According to r2SCAN, an O atom (bonded to 1 In, 1 Ga and 2 Zn; 3.37 Å from the defect) at an O vacancy (charge 0; the missing O was bonded to 1 In, 1 Ga and 1 Zn; nearest metals In at 1.4 Å, Ga at 1.6 Å, Zn at 2.3 Å, Zn at 2.8 Å and Zn at 3.0 Å) in InGaZnO4 in the amorphous state (remark: such values missed their lab check; a learned potential made the glass) has a ¹⁷O QCC (C_Q) of -1.44 MHz and an electric field gradient asymmetry parameter of 0.41.